PET-OMAD-S (machine-learned potential) predicts that HfSi₂GeO₈ (space group Cmm2) has an incompressibility of 246 GPa.
MACE-MPA-0 (machine-learned potential) gives HfTiMnIr (space group P4mm) an incompressibility of 171 GPa.
hybrid DFT (HSE06) gives SnPb₃Ge₄ (space group P3m1) an incompressibility of 44 GPa.
PET-MAD-S 1.6 (machine-learned potential) predicts that TiRh2Al (space group P4/mmm) (remark: doubtful: it relaxed to a cell whose proportions differ from the given one's by over 8%) has an incompressibility of 169 GPa.